DFT results

crystal; symmetry; functional; remark; result
Co2Si(001)/tetragonal ZrO2(101) junction, lattice match 3; -; r²SCAN+rVV10; this method failed a lab check: work of separation; work of separation (WoS) 1.19 J m⁻²
interface of Ge0.96875Si0.03125 with Sn0.125Si0.875 grown on Si0.375Ge0.625(001); -; HSE06 + spin-orbit coupling; -; "band offset CBM(Si0.875Sn0.125) − CBM(Si0.03125Ge0.96875) -0.422 eV; band offset VBM(Si0.03125Ge0.96875) − VBM(Si0.875Sn0.125) 0.523 eV; calculated band gap E_g of Ge0.96875Si0.03125 0.729 eV; calculated band gap E_g of Sn0.125Si0.875 0.830 eV"
film of K2Te(110) on cubic PbTiO3(110); -; r²SCAN+rVV10 with HSE06 band edges; -; "band offset VBM(K2Te) − VBM(PbTiO3) 1.13 eV; band offset CBM(K2Te) − CBM(PbTiO3) 1.20 eV"
film of MgCl2(0001) on hexagonal CdSe(10-10); -; r²SCAN+rVV10 with HSE06 band edges; -; "band offset VBM(MgCl2) − VBM(CdSe) -2.85 eV; band offset CBM(MgCl2) − CBM(CdSe) 2.69 eV"
AuCu3-type In3Y; Pm-3m; r2SCAN meta-GGA; -; B_0 61 GPa
IrO2(110) on top of CaS(100); -; r²SCAN+rVV10 with HSE06 band edges; this method failed a lab check: a barrier's change between two metals on one substrate; "Schottky barrier to the conduction band 1.97 eV; Schottky barrier to the valence band 1.42 eV"
SiC(110) (F-43m)/cubic ZnS(110) junction; -; r²SCAN+rVV10; -; "work of separation (WoS) 1.60 J m⁻²; minimum atom–atom distance between film and substrate 1.87 Å; interface dipole Δ 0.372 eV"
KZnF3(110)/Sb2Se3(100) junction; -; r²SCAN+rVV10; -; "work of separation (WoS) 0.425 J m⁻²; minimum atom–atom distance between film and substrate 2.69 Å; interface dipole Δ 0.615 eV"
Cr(100)–single-layer MoSe2 interface; -; r²SCAN+rVV10; -; "unrelaxed interfacial cleavage energy 1.91 J m⁻²; height of the monolayer above the substrate surface 2.35 Å; contact work function 4.16 eV; vacuum level change (sheet-covered minus bare surface) 0.265 eV"
CaZrO3(010)/SrBi2Ta2O9(100) junction; -; r²SCAN+rVV10; -; "minimum atom–atom distance between film and substrate 2.29 Å; interface dipole Δ -3.41 eV"
Ga2Ta4N; P4/mmm; r2SCAN meta-GGA; -; magnetization M 0.00 Bohr magnetons per atom
CoNi7Si8; P-1; r2SCAN meta-GGA; -; cell volume per atom 11.8 Å3/atom
RuAl(110)/RbI(110) junction; -; r²SCAN+rVV10; this method failed a lab check: work of separation; work of separation (WoS) 0.598 J m⁻²
LiBr(100)/KMgH3(110) junction, lattice match 2; -; r²SCAN+rVV10; -; "work of separation (WoS) 0.421 J m⁻²; minimum atom–atom distance between film and substrate 1.91 Å; interface dipole Δ 0.503 eV"
Ir2ErLa; P4/mmm; DFT (PBEsol); 4f moments left out; magnetization M 0.00 Bohr magnetons per atom
KMgF3(100)/CaF2(111) junction; -; r²SCAN+rVV10; -; "work of separation (WoS) 0.445 J m⁻²; minimum atom–atom distance between film and substrate 2.08 Å; interface dipole Δ 0.289 eV"